Computed values

Task: estimate the B3LYP-D4/C-PCM with no outer waters result for the water-solvated [Al(C2H4NO2)3] complex (octahedral, singlet, ligand bound by 3 amine N and 3 carboxyl O; ligand, in any protonation state: glycinate).
Answer: shortest bond length from Al to the ligand's carboxyl O 1.883 Å, longest bond length from Al to the ligand's carboxyl O 1.888 Å, shortest bond length from Al to the ligand's amine N 2.029 Å and longest bond length from Al to the ligand's amine N 2.046 Å